First-principles data

[r²SCAN] CsLuTe₂ [P6₃/mmc, #194]: harmonic average of the effective mass of holes over crystal directions = 0.412 m0
[PBEsol] Hf₂Ni₂AlAs [I4̄2d, #122]: harmonic average of the effective mass of holes over crystal directions = 0.506 m0, Voigt–Reuss–Hill shear modulus = 82.31 GPa, E_VRH = 208.1 GPa, elastic stiffness constant C11 = 260.7 GPa, elastic stiffness constant C12 = 91.05 GPa, elastic stiffness constant C13 = 92.31 GPa
[HSEsol] CsCrTe₂ [R3̄m, #166]: harmonic average of the effective mass of holes over crystal directions = 0.342 m0, highest spin moment of any atom = 3.531 μ_B
[r²SCAN] FrNaS [Cmcm] (remark: doubtful): harmonic average of the effective mass of holes over crystal directions = 1.240 m0